Calculated properties

According to DFT (r2SCAN), a neutral Ta antisite on the Fe site (site 3 of 3) in HfTaFe4 (space group P-3m1, no. 164) (36-atom supercell) has a density of states within about 0.4 eV of the Fermi level of 0.685 states/eV per atom, a spin polarisation near the Fermi level of 14.75 %, a net spin moment of the cell of 44.77 μB and a largest spin moment on one atom of 2.586 μB. At the DFT (r2SCAN) level, NaB6C (space group Amm2) shows a volume of 8.0 Å³/atom. According to DFT (LDA), a (0 0 1)-oriented surface of bismuth orthoborate (space group P21/c, no. 14) (d_slab = 7.9 Å) (remark: doubtful: it includes the strain energy of another functional's geometry) has a surface energy of 0.70 J/m2. At the DFT (r2SCAN) level, a Cd atom occupying an Y lattice site in YScCu2Te4 (space group P2/m, no. 10) (1 out of 4) shows a lattice constant a of 6.874 Å, a lattice constant b of 4.236 Å, a lattice constant c of 7.491 Å, a mean distance from the doped site to its 6 nearest neighbours of 3.030 Å and a change in volume per atom of -0.329 %. According to DFT-PBEsol, Hf2FeNi6 (space group C2/m, no. 12) has a theoretical band gap of 0.00 eV. At the DFT (LDA) level, NbPdZn2 (space group P4/mmm, no. 123) shows a density of states within about 0.2 eV of the Fermi level of 0.449 states/eV per atom and a mean Fermi velocity of 5.349 10⁵ m/s. At the N12 level, an Y atom occupying a Sr lattice site in SrAuIn2Ge (space group I4mm, no. 107) (1 out of 5) shows a density of states within about 0.4 eV of the Fermi level of 0.351 states/eV per atom. At the hybrid DFT (HSE06) level, hafnium triselenide (space group P21/m, no. 11) shows a theoretical widest gap near the Fermi level of 0.949 eV and a theoretical gap between filled and empty levels of 0.949 eV. Measurements on it find an optical gap of 1.02 eV (ZrSe3 type, diffuse reflectance spectroscopy). At the ωB97X level, a Fe atom occupying a Mg lattice site in NiAs-type magnesium telluride (1 out of 36) (remark: doubtful: the step to a band edge, which was taken from another method's bands, may not hold here) shows a theoretical widest gap near the Fermi level of 5.263 eV and a theoretical gap between filled and empty levels of 5.263 eV. Experimentally, undoped MgTe (zincblende, F-43m) has a band gap of 3.4 eV (direct, low temperature). At the r2SCAN+D3(BJ)-ATM level, a neutral missing Y atom (site 1 of 4) in Y6ScAlN8 (space group P2/m, no. 10) (32-atom supercell, referenced to the pure elements) shows a formation energy of 9.52 eV. According to r2SCAN+rVV10, a Zn atom occupying a Cu lattice site in Rb2Cu2TiS4 (space group P42/mcm, no. 132) (1 out of 8) has a net spin moment of the cell of 1 μB and a largest spin moment on one atom of 0.356 μB. According to hybrid DFT (HSE06), Ni3GeSi2 (space group P21/m, no. 11) has a density of states within about 0.4 eV of the Fermi level of 0.235 states/eV per atom. According to DFT (r2SCAN), a Te atom occupying a S lattice site (site 7 of 8) in HfNbSn2S8 (space group P3m1, no. 156) (1 out of 24) (remark: doubtful: the cells may differ in a second way, such as a distortion that only some of them made, so their differences needn't come from the stated change) has a density of states within about 0.4 eV of the Fermi level of 0.204 states/eV per atom. According to r2SCAN+SOC, a (1 0 1)-oriented surface of Cs2TcBr4I2 (space group I4/mmm, no. 139) (d_slab = 12.4 Å) has a work function of 5.18 eV. At the SevenNet-l3i5+D3(BJ) (machine-learned potential) level, a (0 0 1)-oriented surface of SrPb2F6 (space group Immm, no. 71) (d_slab = 12.4 Å) shows a surface energy of 0.46 J/m2. According to HSE12s, Pd2CoCuIn8 (space group I4/mmm, no. 139) has a theoretical band gap of 0.00 eV.